RbTl3In2Br6 (space group C2/m)
functional: r²SCAN+rVV10
mean electron mass: 0.42 electron masses

BaPtSb (space group P63/mmc, hexagonal)
functional: r²SCAN+rVV10
field gradient Vzz (Ba): -6.67 ×10²¹ V/m²
field gradient's asymmetry (Ba): 0.00
quadrupole coupling size (Ba): 38.1 MHz
highest NQR line (Ba): 19.0 MHz
field gradient Vzz (Sb): -16.2 ×10²¹ V/m²
field gradient's asymmetry (Sb): 0.00